{"compound": "Rb2BrF", "space_group": "P4/mmm", "method": "PET-OMAD-S (machine-learned potential)", "remark": "doubtful: the cell and its end members may not have kept one structure", "E_mix (ref. RbF and RbBr, both Fm-3m) [meV per atom]": 148.7}